DFT results

* ScYGe2O7 [#5]: r2SCAN meta-GGA elastic constant (C11) 264 GPa, elastic constant (C12) 98.4 GPa, elastic constant (C13) 113 GPa, elastic constant (C22) 175 GPa, elastic constant (C23) 108 GPa, elastic constant (C33) 205 GPa